Computed values

Crystal; Space group; Case; measured; Theory; Remark; Result
trigonal Ti2TaW3(11-20) surface; P3m1; 9.0 Å thick; -; PBEsol; -; E_surf 2.75 J/m2
TaNbCN; R3m; (11-20) surface, 9.4 Å film; -; PBEsol; -; E_surf 2.96 J/m2
inverse Heusler Mn2CoSi; F-43m; -; -; PBE; -; "length of lattice vector a 5.618 angstrom; ρ 7.374 g/cm^3; average nearest-neighbor distance 2.433 angstrom; shortest interatomic distance 2.433 angstrom"
C54-titanium disilicide(100) surface; -; 4.8 Å thick; TiSi2 (Fddd): work function 3.95 eV; PBE; -; work function φ 3.89 eV
Cd2ZnS2Se; Imm2; (010) surface, 8.3 Å film; -; PW91; doubtful: it includes the strain energy of another functional's geometry; E_surf 0.41 J/m2
TiSiC2; P3m1; Sc substituting for Ti (site 2 of 3), 1 in 9; -; LDA; doubtful; "net spin magnetization integrated over the cell 0.002 μ_B; largest on-site spin moment 0.000 μ_B"
4H(b)-tantalum(IV) selenide; -; 2D sheet, 2 layers thick; -; PBE+D3(BJ); -; cleavage energy E_cl 0.64 J/m2
trigonal Hg6S3Se2Te; P3m1; point defect P_{S} (site 3 of 3), 16.7% P doping; -; PBE; -; "length of lattice vector a 4.350 angstrom; c-axis lattice parameter 21.73 angstrom; mean dopant-site bond length (CN = 4) 2.556 angstrom; relative change in volume per atom -0.467 %"
tetragonal ordered Sn0.25Ge0.75; P-4m2; -; -; PET-OMAD-S (machine-learned potential); -; "Voigt–Reuss–Hill shear modulus 28.58 GPa; Young's modulus (Voigt–Reuss–Hill average) 73.05 GPa; ΔE_mix vs. Fd-3m Ge and Fd-3m Sn 39.25 meV per atom; ν (Hill average) 0.278; longitudinal sound speed in the polycrystalline material 4.130 km/s; S-wave velocity of the polycrystalline material 2.290 km/s"
trigonal TiTaC(11-20) surface; P3m1; 6.1 Å thick; -; optB88-vdW; -; work function φ 3.59 eV
rhombohedral LiCrSSe(11-20) surface; R3m; 5.4 Å thick; -; PBE; -; "average nearest-neighbor distance 2.380 angstrom; slab thickness between the outermost nuclei 3.770 angstrom; shortest interatomic distance 2.298 angstrom"
NiFe; -; (001)-oriented film, t_film ≈ 9 Å, surface ∥ parent {10-10}_hex; -; PBEsol; -; "electronic density of states near the Fermi level (within about 0.2 eV) 0.778 states/eV per atom; spin polarization around the Fermi energy -54.31 %; largest on-site spin moment 2.792 μ_B"